Simulation summary

With transition-state theory on HSE06-D3(BJ)//r2SCAN+rVV10, we obtain for MoO2Cl2 adsorbed on a full inhibitor layer of butanethiol (bound by BuSH → C4H9S* + H*; 0.7 per nm²) on dried a-SiO<sub>2</sub> with strained, exposed Si sites and 1.4 free OH/nm² (lateral cell area 1.45 nm², under 10 Pa of gas) (remark: not checked against measurements; one patch of a glass that a learned potential made; the slab has a lower form; with estimated vibrations) a log10 of the equilibrium fractional coverage by the intact molecule at 400 °C, ignoring reactions of -7.3.